DFT results

* corundum (Al₂O₃), H–Zr complex (Hᵢ–Zr_{Al}), charge -1, spin 1/2, about C1 symmetry, nucleus: Al with 6 O at 1.82 to 1.98 Å, 3.63 Å from the atom with the most spin: HSE (remark: the isotropic part lacks core polarization) a_iso(²⁷Al) 17.8 MHz, axial part b of the aluminum-27 hyperfine interaction (A∥ = A_iso + 2b) 0.85 MHz
* w-AlN, Zn–S complex (Zn_{Al}–S_{N}), charge +1, spin 1/2, about Cs symmetry, nucleus: Al with 4 N at 1.89 to 1.91 Å, 1.91 Å from the atom with the most spin: r2SCAN on HSE06 geometries (remark: the isotropic part lacks core polarization) a_iso(²⁷Al) -19.1 MHz, axial part b of the aluminum-27 hyperfine interaction (A∥ = A_iso + 2b) 0.42 MHz